Bi2SrF8 (C2/m) by DFT-r2SCAN → magnetization M 0.00 μB/atom
CrLa2O2I4 (P-1) by r²SCAN+U → formation enthalpy -2.22 eV/atom